Calculated properties

## surface-hydroxylated m-HfO2(-111) (2.3 OH_t and 2.3 OH_br per nm²), surface Hf atom (bonded to 7 O; 1.6 Å below the adsorbate-free surface's top heavy atom) beside intact adsorbed acetone, adsorption density 0.76 nm⁻²
r2SCAN ΔSCF on r2SCAN+rVV10 geometries results
remark: its lab check passed, but had no case like this; a bond of the surface opens; less sure for a transition metal in a compound
Hf 4f7/2 core-level shift with respect to the substrate line: 0.28 eV
initial-state term of ΔE_B(Hf 4f7/2) relative to the substrate line: 0.15 eV
screening component of the substrate-referenced hafnium 4f7/2 binding-energy shift: 0.13 eV